tetragonal Mg$_4$Ca$_3$ (I4/mmm)
functional: DFT (r2SCAN)
DOS at E$_F$: 0.53 per eV per atom

monoclinic Ti$_5$S$_8$ (C2/m)
functional: DFT (r2SCAN)
DOS at E$_F$: 0.39 per eV per atom

orthorhombic Ru$_2$LaSrO$_6$ (Pmn2$_1$)
functional: DFT (r2SCAN)
DOS at E$_F$: 0.34 per eV per atom

tetragonal BiGaIn$_5$ (P4/mmm)
functional: DFT (r2SCAN)
DOS at E$_F$: 0.49 per eV per atom